formula & symmetry & case & method & density of states within about 0.4 eV of the Fermi energy [states/eV per atom] & electron spin polarization in an energy window around E$_F$ [%] & maximum local spin moment [μB] \\
\hline
Ti$_3$Cu$_2$Al & P4/mmm & Cu-site Co, 1/8 substitution & r2SCAN & 0.828 & 1.84 & 1.487 \\